First-principles data

Q: What does PET-OMAD-S (machine-learned potential) give for Cu1 Ir1 Nb1 Ru1 in Pmmm?
A: The atomic volume is 13.9 Å^3/atom.

Q: What does rev-vdW-DF2 give for ordered HfPtS1.5Se2.5 in P3m1 (-1% [1-100] uniaxial strain)?
A: The atomic volume is 22.2 Å^3/atom.

Task: estimate the PBEsol result for Ga5 Hf1 Mn2 in I4/mmm (AFM stacking of FM (101) layers).
Answer: atomic volume 14.8 Å^3/atom

Task: estimate the PET-OMat-S (machine-learned potential) result for C5 Mo1 Nb3 V1 in Cm.
Answer: atomic volume 10.8 Å^3/atom